Computed values

formula  symmetry  system  theory  result
orthorhombic TaNbCN  No. 25  ε_biax = +1.2% in the (010) plane  PBEsol  cell length a 2.886 Å; cell parameter along the b axis 2.956 Å; lattice constant c 5.222 Å; theoretical density 11.18 g/cm3; ⟨dNN⟩ 2.233 Å; shortest bond length from N to its first coordination sphere 2.236 Å
trigonal InAl₂N₃  No. 156  +3% [112̄0] uniaxial strain, lateral dimensions fixed  PBE  lowest zone-centre optic mode frequency (negative when imaginary) 109.5 cm⁻¹